DFT results

InP (F-43m) with Si on 3.7% of the P sites (7.3×10²⁰ cm⁻³) (periodic array of neutral dopants, at the undoped r2SCAN+rVV10 lattice, no spin-orbit coupling) was studied in TASK on r2SCAN geometries (remark: not checked against measurements), where its hole Fermi energy (E_v − E_F) with the acceptors replaced by host atoms and their holes compensated by jellium equals 0.204 eV.
cubic SiC (3C, F-43m) doped with 4.5×10²⁰ cm⁻³ Al (0.926% of the Si sites) (regularly spaced neutral dopants, constrained to the pristine r2SCAN cell, no SO coupling) was studied in LAK on r2SCAN geometries (remark: not checked against measurements), where its hole Fermi energy (E_v − E_F) with the acceptors replaced by host atoms and their holes compensated by jellium equals 0.068 eV.
Within TASK on r2SCAN geometries, SiGe (F-43m) with Al on 0.926% of the Ge sites (2.2×10²⁰ cm⁻³) (ordered alloy, periodic array of neutral dopants, at the undoped r2SCAN lattice, no spin-orbit coupling) (remark: not checked against measurements) is found to have a distance of E_F below the VB edge of 0.148 eV and a conduction band edge energy measured from the Fermi level of 1.228 eV.
2H-MoS2 (P63/mmc) with P on 2.08% of the S sites (7.7×10²⁰ cm⁻³) (bulk layered crystal, periodic array of neutral dopants, at the undoped r2SCAN+rVV10 lattice, no spin-orbit coupling) was studied in TASK on r2SCAN+rVV10 geometries (remark: not checked against measurements), where its hole Fermi energy (E_v − E_F) with the acceptors replaced by host atoms and their holes compensated by jellium equals 0.399 eV.
Te-site-doped 2H-MoTe2 (P63/mmc) with an atomic ratio As/(Te + As) of 2.08% (5.4×10²⁰ cm⁻³) (non-SOC calculation, bulk layered phase, ordered array of charge-neutral dopants, undoped lattice constants from r2SCAN+rVV10) was studied in TASK on r2SCAN+rVV10 geometries (remark: not checked against measurements), where its Fermi level position below the VBM in a rigid-band model of the undoped host with the same number of holes equals 0.131 eV and its N(E_F) of the undoped host with rigid bands at the same hole concentration equals 7.9e+21 per eV per cm³.
heavily doped SiGe (F-43m) with 3.7% substitution of Si by In ([In] = 8.7×10²⁰ cm⁻³) (ordered alloy supercell, periodic charge-neutral doping, pristine r2SCAN lattice constants, SOC not included) was studied in TASK on r2SCAN geometries (remark: not checked against measurements), where its Fermi level position below the VBM in a rigid-band model of the undoped host with the same number of holes equals 0.364 eV and its N(E_F) of the undoped host with rigid bands at the same hole concentration equals 3.9e+21 per eV per cm³.
Ge (Fd-3m) with Al on 1.56% of the Ge sites (6.8×10²⁰ cm⁻³) (periodic array of neutral dopants, at the undoped r2SCAN lattice, no spin-orbit coupling, conduction band edge taken at L) was studied in LAK on r2SCAN geometries (remark: not checked against measurements), where its distance of E_F below the VB edge equals 0.312 eV and its conduction band edge energy measured from the Fermi level equals 1.050 eV.
Within LAK on r2SCAN geometries, heavily doped InP (F-43m) with 1.56% substitution of P by Si ([Si] = 3.1×10²⁰ cm⁻³) (periodically arranged neutral impurities, cell dimensions from r2SCAN+rVV10 for the undoped crystal, no spin-orbit interaction) (remark: not checked against measurements) is found to have a distance of E_F below the VB edge of 0.093 eV and a conduction band edge energy measured from the Fermi level of 1.616 eV.
heavily doped SiGe (F-43m) with 3.7% substitution of Ge by B ([B] = 8.7×10²⁰ cm⁻³) (ordered alloy supercell, periodic charge-neutral doping, pristine r2SCAN lattice constants, SOC not included) was studied in r2SCAN meta-GGA (remark: not checked against measurements), where its distance of E_F below the VB edge equals 0.322 eV and its conduction band edge energy measured from the Fermi level equals 1.071 eV.
Within HSE06 on r2SCAN geometries, Si3Ge (P-4m2) at a substitutional Ga doping level of 1.5×10²¹/cm³ (4.17% of Si positions) (ordered alloy, periodic array of neutral dopants, site beside 2 Si and 2 Ge, at the undoped r2SCAN lattice, site symmetry mm2, no spin-orbit coupling) (remark: not checked against measurements; another form is close in energy, and other methods may prefer it) is found to have a distance of E_F below the VB edge of 0.398 eV and a conduction band edge energy measured from the Fermi level of 1.183 eV.
Within HSE06 on r2SCAN geometries, 4H-SiC (P63mc) doped with aluminum to 1.0×10²¹ cm⁻³ (2.08% of the silicon sites) (r2SCAN cell dimensions of the dopant-free crystal, periodic neutral dopants, h site 4-fold coordinated by C, local point group 3m, spin-orbit effects excluded) (remark: not checked against measurements; another form is close in energy, and other methods may prefer it) is found to have a distance of E_F below the VB edge of 0.167 eV and a conduction band edge energy measured from the Fermi level of 3.239 eV.
Within LAK on r2SCAN geometries, heavily doped InP (F-43m) with 3.12% substitution of In by Cd ([Cd] = 6.1×10²⁰ cm⁻³) (periodically arranged neutral impurities, cell dimensions from r2SCAN+rVV10 for the undoped crystal, no spin-orbit interaction) (remark: not checked against measurements) is found to have a Fermi level position below the VBM in a rigid-band model of the undoped host with the same number of holes of 0.166 eV and a N(E_F) of the undoped host with rigid bands at the same hole concentration of 5.7e+21 per eV per cm³.
Within HSE06 on r2SCAN geometries, F-43m InAs with [Cd_In] = 1.1×10²¹ cm⁻³ (6.25% of In sites) (periodically arranged neutral impurities, cell dimensions from r2SCAN+rVV10 for the undoped crystal, no spin-orbit interaction) (remark: not checked against measurements) is found to have a hole Fermi energy (E_v − E_F) with the acceptors replaced by host atoms and their holes compensated by jellium of 0.299 eV.
GaAs (F-43m) with Cd on 6.25% of the Ga sites (1.4×10²¹ cm⁻³) (periodic array of neutral dopants, at the undoped r2SCAN lattice, no spin-orbit coupling) was studied in r2SCAN meta-GGA (remark: not checked against measurements), where its Fermi level position below the VBM in a rigid-band model of the undoped host with the same number of holes equals 0.348 eV and its N(E_F) of the undoped host with rigid bands at the same hole concentration equals 6.4e+21 per eV per cm³.
4H-SiC:Ga (P63mc, 0.781% of Si sites, [Ga] = 3.8×10²⁰ cm⁻³) (r2SCAN cell dimensions of the dopant-free crystal, periodic neutral dopants, h site 4-fold coordinated by C, local point group 3m, spin-orbit effects excluded) was studied in r2SCAN meta-GGA (remark: not checked against measurements; another form is close in energy, and other methods may prefer it), where its hole Fermi energy (E_v − E_F) with the acceptors replaced by host atoms and their holes compensated by jellium equals 0.085 eV.
heavily doped InAs (F-43m) with 3.7% substitution of In by Zn ([Zn] = 6.6×10²⁰ cm⁻³) (periodically arranged neutral impurities, cell dimensions from r2SCAN+rVV10 for the undoped crystal, no spin-orbit interaction) was studied in TASK on r2SCAN geometries (remark: not checked against measurements), where its distance of E_F below the VB edge equals 0.205 eV and its conduction band edge energy measured from the Fermi level equals 0.881 eV.
Within LAK on r2SCAN+rVV10 geometries, Mo-site-doped 2H-MoTe2 (P63/mmc) with an atomic ratio Ta/(Mo + Ta) of 3.12% (4.1×10²⁰ cm⁻³) (non-SOC calculation, bulk layered phase, ordered array of charge-neutral dopants, undoped lattice constants from r2SCAN+rVV10) (remark: not checked against measurements; the sampled k-points may miss some valleys) is found to have a hole Fermi energy (E_v − E_F) with the acceptors replaced by host atoms and their holes compensated by jellium of 0.106 eV.
Within TASK on r2SCAN geometries, Si3Ge (space group P-4m2) in which B replaces 3.12% of the Ge atoms (3.8×10²⁰ cm⁻³) (ordered alloy supercell, periodic charge-neutral doping, pristine r2SCAN lattice constants, SOC not included) (remark: not checked against measurements) is found to have a distance of E_F below the VB edge of 0.207 eV and a conduction band edge energy measured from the Fermi level of 0.966 eV.
Si (Fd-3m) with Ga on 3.12% of the Si sites (1.5×10²¹ cm⁻³) (periodic array of neutral dopants, at the undoped r2SCAN lattice, no spin-orbit coupling) was studied in r2SCAN meta-GGA (remark: not checked against measurements), where its Fermi level position below the VBM in a rigid-band model of the undoped host with the same number of holes equals 0.396 eV and its N(E_F) of the undoped host with rigid bands at the same hole concentration equals 6.3e+21 per eV per cm³.
SiGe (F-43m) with Al on 1.56% of the Ge sites (3.7×10²⁰ cm⁻³) (ordered alloy, periodic array of neutral dopants, at the undoped r2SCAN lattice, no spin-orbit coupling) was studied in r2SCAN meta-GGA (remark: not checked against measurements), where its distance of E_F below the VB edge equals 0.186 eV and its conduction band edge energy measured from the Fermi level equals 0.925 eV.
Within r2SCAN meta-GGA, Ge (Fd-3m) with In on 1.85% of the Ge sites (8.1×10²⁰ cm⁻³) (periodic array of neutral dopants, at the undoped r2SCAN lattice, no spin-orbit coupling, conduction band edge taken at L) (remark: not checked against measurements) is found to have a hole Fermi energy (E_v − E_F) with the acceptors replaced by host atoms and their holes compensated by jellium of 0.363 eV.
Within r2SCAN meta-GGA, heavily doped InP (F-43m) with 3.12% substitution of P by C ([C] = 6.1×10²⁰ cm⁻³) (periodically arranged neutral impurities, cell dimensions from r2SCAN+rVV10 for the undoped crystal, no spin-orbit interaction) (remark: not checked against measurements) is found to have a hole Fermi energy (E_v − E_F) with the acceptors replaced by host atoms and their holes compensated by jellium of 0.175 eV.
Within r2SCAN meta-GGA, Be-substituted GaN (P63mc, Ga-site dopant fraction 1.39%, dopant density 6.1×10²⁰ cm⁻³) (regularly spaced neutral dopants, constrained to the pristine r2SCAN cell, no SO coupling) (remark: not checked against measurements) is found to have a hole Fermi energy (E_v − E_F) with the acceptors replaced by host atoms and their holes compensated by jellium of 0.103 eV.
heavily thallium-doped germanium (Fd-3m, 3.12% of sites substituted, 1.4×10²¹ cm⁻³) (periodic arrangement of neutral dopant atoms, undoped bulk r2SCAN cell dimensions, without spin-orbit coupling, E_CBM evaluated at L) was studied in LAK on r2SCAN geometries (remark: not checked against measurements), where its distance of E_F below the VB edge equals 0.447 eV and its conduction band edge energy measured from the Fermi level equals 1.000 eV.
Within TASK on r2SCAN geometries, 4H-SiC (P63mc) doped with aluminum to 3.0×10²¹ cm⁻³ (6.25% of the silicon sites) (r2SCAN cell dimensions of the dopant-free crystal, periodic neutral dopants, h site 4-fold coordinated by C, local point group 3m, spin-orbit effects excluded) (remark: not checked against measurements; another form is close in energy, and other methods may prefer it; the Fermi level is uncertain) is found to have a distance of E_F below the VB edge of 0.277 eV and a conduction band edge energy measured from the Fermi level of 3.154 eV.
S-site-doped 2H-MoS2 (P63/mmc) with an atomic ratio As/(S + As) of 1% (3.7×10²⁰ cm⁻³) (non-SOC calculation, bulk layered phase, ordered array of charge-neutral dopants, undoped lattice constants from r2SCAN+rVV10) was studied in LAK on r2SCAN+rVV10 geometries (remark: not checked against measurements), where its hole Fermi energy (E_v − E_F) with the acceptors replaced by host atoms and their holes compensated by jellium equals 0.243 eV.
heavily doped SiGe (F-43m) with 3.12% substitution of Si by Al ([Al] = 7.3×10²⁰ cm⁻³) (ordered alloy supercell, periodic charge-neutral doping, pristine r2SCAN lattice constants, SOC not included) was studied in HSE06 on r2SCAN geometries (remark: not checked against measurements), where its hole Fermi energy (E_v − E_F) with the acceptors replaced by host atoms and their holes compensated by jellium equals 0.295 eV.
Si3Ge (P-4m2) with Ga on 2.08% of the Ge sites (2.5×10²⁰ cm⁻³) (ordered alloy, periodic array of neutral dopants, at the undoped r2SCAN lattice, no spin-orbit coupling) was studied in TASK on r2SCAN geometries (remark: not checked against measurements), where its Fermi level position below the VBM in a rigid-band model of the undoped host with the same number of holes equals 0.164 eV and its N(E_F) of the undoped host with rigid bands at the same hole concentration equals 2.6e+21 per eV per cm³.
Within LAK on r2SCAN geometries, Si3Ge (space group P-4m2) in which Ga replaces 1.04% of the Si atoms (3.8×10²⁰ cm⁻³) (ordered alloy, periodic array of neutral dopants, site beside 2 Si and 2 Ge, at the undoped r2SCAN lattice, site symmetry mm2, no spin-orbit coupling) (remark: not checked against measurements; another form is close in energy, and other methods may prefer it) is found to have a Fermi level position below the VBM in a rigid-band model of the undoped host with the same number of holes of 0.182 eV and a N(E_F) of the undoped host with rigid bands at the same hole concentration of 3.4e+21 per eV per cm³.
SiGe (F-43m) with B on 6.25% of the Ge sites (1.5×10²¹ cm⁻³) (ordered alloy, periodic array of neutral dopants, at the undoped r2SCAN lattice, no spin-orbit coupling) was studied in LAK on r2SCAN geometries (remark: not checked against measurements), where its distance of E_F below the VB edge equals 0.430 eV and its conduction band edge energy measured from the Fermi level equals 1.507 eV.
Within LAK on r2SCAN geometries, heavily doped SiGe (F-43m) with 0.926% substitution of Si by Al ([Al] = 2.2×10²⁰ cm⁻³) (ordered alloy supercell, periodic charge-neutral doping, pristine r2SCAN lattice constants, SOC not included) (remark: not checked against measurements) is found to have a distance of E_F below the VB edge of 0.128 eV and a conduction band edge energy measured from the Fermi level of 1.214 eV.
B-doped Si (Fd-3m, 9.2×10²⁰ cm⁻³, 1.85 at.% substitutional B) (regularly spaced neutral dopants, constrained to the pristine r2SCAN cell, no SO coupling) was studied in HSE06 on r2SCAN geometries (remark: not checked against measurements), where its hole Fermi energy (E_v − E_F) with the acceptors replaced by host atoms and their holes compensated by jellium equals 0.294 eV.